{"compound": "TiLi₂KCsSe₄", "space_group": "P2", "method": "LDA", "remark": "doubtful: it includes the strain energy of another functional's geometry", "mixing energy relative to K₂Li₂TiSe₄ and Cs₂Li₂TiSe₄ in the C222 structure [meV/atom]": 4.169}